Task: estimate the r²SCAN result for an O atom (bonded to 4 Zn; 3.87 Å from the defect) at interstitial H (charge -1; as H on metal; nearest metals Zn at 1.6 Å, Zn at 1.7 Å, In at 3.1 Å, In at 3.4 Å and Zn at 3.4 Å) in non-crystalline In–Ga–Zn oxide with [In]:[Ga]:[Zn] = 5:1:6 (remark: such values missed their lab check; a learned potential made the glass; usually not the lowest form at this charge; includes a lasting rearrangement of the glass).
Answer: ¹⁷O C_Q 1.51 MHz and asymmetry parameter of the nuclear quadrupole interaction 0.25

Q: What does rev-vdW-DF2 give for CF2 adsorbed on Rh(100)?
A: The d(C_ads–Rh_surf), shortest is 2.03 Å and the adsorbate F–C bond length is 1.36 Å.

Task: estimate the binary-encounter-Bethe (BEB) theory on G0W0 levels//ωB97X-D3(BJ) result for gaseous AlH(OH) (name: hydrido(hydroxo)aluminium) (remark: not checked against measurements).
Answer: total electron ionization cross section at 70 eV 5.73 Å², total electron ionization cross section at 100 eV 5.46 Å², total electron ionization cross section at 200 eV 4.24 Å², total electron ionization cross section at 500 eV 2.46 Å² and total electron ionization cross section at 1000 eV 1.49 Å²

Q: What does r²SCAN give for the H_i–V_W pair in 2H-WSe2 (space group P63/mmc) (2H polytype, at the measured lattice, charge -2, Cs but nearly C2v symmetry, atom: the defect's H, with 2 W as neighbours)?
A: The bond angle θ(W-H-W) is 118 degrees.